First-principles data

Task: estimate the MACE-MPA-0 (machine-learned potential) result for neutral Ni on the Zn site in Zr3Ir2NiZn2Ga (Cm, no. 8) (27-atom cell, from the pure elements).
Answer: formation energy 0.49 eV

Q: What does DFT-r2SCAN give for a neutral C vacancy in RbCuC2 (rubidium copper carbide) (P42/mmc, no. 131) (32-atom cell) (remark: doubtful)?
A: The maximum local spin moment is 1.034 Bohr magnetons.

Task: estimate the DFT-r2SCAN result for Sn incorporated on the As sublattice (site 2 of 2) in In7P3As4 (R3, no. 146) (1 in 8) (remark: doubtful).
Answer: total spin magnetic moment of the cell 0.250 Bohr magnetons and maximum local spin moment 0.041 Bohr magnetons

Task: estimate the DFT-HSE06 result for a neutral Ba vacancy in Ba2LaFe3O9 (P-3m1) (45-atom cell, from the pure elements) (remark: doubtful: it includes the strain energy of another functional's geometry).
Answer: formation energy 8.79 eV

Task: estimate the DFT-r2SCAN result for Cu incorporated on the Ru sublattice in YRu4P2 (yttrium ruthenium phosphide) (P42/mnm, no. 136) (1 in 16).
Answer: D(E) averaged from about 0.4 eV below to about 0.4 eV above EF 0.713 states/eV per atom

Task: estimate the DFT-HSE06 result for the (010) CsAsH surface (C2/m, no. 12) (14.1 Å film).
Answer: distance between the top and bottom atomic planes of the slab 11.27 angstrom and minimum interatomic distance 1.541 angstrom

Task: estimate the PET-OMAD-S (machine-learned potential) result for TaW5Au2 intermetallic (P-4m2, no. 115).
Answer: average volume per atom 16.1 Å3/atom

Task: estimate the DFT (LDA) result for MgLi2SiSe2S2 (C2, no. 5).
Answer: CBM effective mass 0.30 mₑ

Task: estimate the DFT-HSE06 result for the (100) Hf3NbCN2 surface (I4mm, no. 107) (4.5 Å film) (remark: doubtful).
Answer: D(E) averaged from about 0.2 eV below to about 0.2 eV above EF 0.346 states/eV per atom

Q: What does BEEF-vdW give for the (100) LiCe2O3H surface (Immm, no. 71) (6.9 Å film) (remark: doubtful: it includes the strain energy of another functional's geometry)?
A: The E_surf is 1.03 J m-2.

Q: What does DFT-r2SCAN give for Sr5IrSnN2 (strontium iridium tin nitride) (P4/mmm, no. 123) (remark: not the ground state; doubtful)?
A: The D(E) averaged from about 0.4 eV below to about 0.4 eV above EF is 0.283 states/eV per atom.

Q: What does DFT (LDA) give for the (110) surface of MgGa5 intermetallic (C2/m, no. 12) (7.3 Å film)?
A: The vacuum work function is 4.11 eV.

Task: estimate the MN12-SX result for Cr2C (chromium carbide) (I4/mcm, no. 140).
Answer: theoretical energy band gap 0.00 eV

Task: estimate the MEAM (force field) result for CrFe3Co8 intermetallic (Cm, no. 8) (remark: doubtful: the cell and its end members may not have kept one structure).
Answer: ΔE_mix vs. Cmcm CrCo2 and Cmcm FeCo2 3.841 meV atom⁻¹

Q: What does OFR2 give for neutral Ga on the Y site in Y3GaO (yttrium gallium oxide) (Pm-3m, no. 221) (40-atom cell)?
A: The D(E) averaged from about 0.4 eV below to about 0.4 eV above EF is 0.586 states/eV per atom.

Q: What does rVV10 give for SiSe2 (P-4m2, no. 115) (remark: doubtful: differences from other cells or methods may come from unequal k-meshes, smearings or other settings)?
A: The CBM effective mass is 0.17 mₑ.

Task: estimate the DFT (LDA) result for Cr incorporated on the vanadium sublattice in Ta2V3Mo intermetallic (R-3m, no. 166) (1 in 12) (remark: doubtful: it includes the strain energy of another functional's geometry).
Answer: ΔE_sub 0.02 eV

Q: What does PET-OMat-S (machine-learned potential) give for the (10-10) surface of Au2Ag7 intermetallic (P-62m, no. 189) (20.6 Å film)?
A: The E_surf is 0.71 J m-2.

Task: estimate the DFT (LDA) result for the (101) surface of La2SbO2 (I4/mmm) (11.5 Å film).
Answer: D(E) averaged from about 0.2 eV below to about 0.2 eV above EF 0.103 states/eV per atom

Task: estimate the PBEsol+DMFT result for O substituting for F (site 2 of 2) in Ag2MnF6 (C2/m) (16.7% O).
Answer: highest long-lived on-site d-electron moment in the paramagnetic (PM) phase 2.690 Bohr magnetons and largest instantaneous d-shell moment m_inst 2.921 Bohr magnetons

Q: What does DFT-r2SCAN give for the (100) surface of VWMoGe6 (vanadium tungsten molybdenum germanide) (Fmm2, no. 42) (9.3 Å film)?
A: The average nearest-neighbor distance is 2.599 angstrom, the distance between the top and bottom atomic planes of the slab is 7.214 angstrom and the minimum interatomic distance is 2.549 angstrom.

Q: What does DFT-PBEsol give for a (001)-oriented slab of Au4Cu2Zn3 intermetallic (about 12 Å thick (on the ordered crystal's own axes), with Pd for the outermost Au) (remark: doubtful)?
A: The D(E) averaged from about 0.2 eV below to about 0.2 eV above EF is 0.313 states/eV per atom.

Task: estimate the MS-PBEl result for Ca2Pd2Bi (C2/c).
Answer: D(E) averaged from about 0.2 eV below to about 0.2 eV above EF 0.437 states/eV per atom

Task: estimate the DFT-HSE06 result for the (100) surface of ZrNi2Al5 intermetallic (I4/mmm, no. 139) (4.0 Å film).
Answer: theoretical energy band gap 0.00 eV

Task: estimate the PBEsol+DMFT result for BaPdO3 (barium palladium oxide) (P63mc, no. 186).
Answer: highest long-lived on-site d-electron moment in the paramagnetic (PM) phase 0.033 Bohr magnetons and largest instantaneous d-shell moment m_inst 1.105 Bohr magnetons

Q: What does rev-vdW-DF2 give for a 2D form of VTe3 (vanadium telluride) (P21/m, no. 11) (2 layers)?
A: The average nearest-neighbor distance is 2.741 angstrom, the height difference Δz between the highest and lowest atoms is 16.19 angstrom and the mean interlayer d-spacing is 9.553 angstrom.

Task: estimate the MACE-MPA-0 (machine-learned potential) result for the (001) surface of MoPd2 intermetallic (Cmcm, no. 63) (11.1 Å film).
Answer: E_surf 1.63 J m-2

Task: estimate the DFT-PBEsol result for CoPt2Ni intermetallic (Pmm2, no. 25).
Answer: lowest optical phonon frequency at Γ (imaginary shown as negative) 101.2 cm^-1

Task: estimate the DFT-HSE06 result for a neutral Rh vacancy in Mg2ZrRh intermetallic (F-43m, no. 216) (32-atom cell).
Answer: D(E) averaged from about 0.4 eV below to about 0.4 eV above EF 0.618 states/eV per atom

Q: What does DFT-r2SCAN give for the (101) surface of Sc2Cu2Sn (P4/mbm) (9.3 Å film)?
A: The average nearest-neighbor distance is 2.582 angstrom, the distance between the top and bottom atomic planes of the slab is 8.572 angstrom and the minimum interatomic distance is 2.406 angstrom.

Task: estimate the DFT-r2SCAN result for a (10-10)-oriented slab of TiCu2 intermetallic (about 7 Å thick).
Answer: theoretical energy band gap 0.00 eV

Task: estimate the DFT-r2SCAN result for the (110) surface of SrAg2Te2 (strontium silver telluride) (C2/c, no. 15) (9.7 Å film).
Answer: E_surf 0.29 J m-2